DFT results

1. MnWPt10 (C2/m): GGA-PBEsol (remark: not the ground state) bulk modulus B 277 GPa
2. KLuRuH$_6$ (F-43m, No. 216): PBEsol+SOC (remark: doubtful) harmonic mean of the directional hole effective masses 6.063 m₀